First-principles data

crystal  space group  system  method  result
tetragonal AuCu2Li  I-4m2  -  N12-SX  calculated band gap 0.00 eV
trigonal Al2CdO6Sn  P-3m1  (0001) biaxial strain, ε = -2%  MACE-MPA-0+D3(BJ) (machine-learned potential)  volume 11.6 Å³ per atom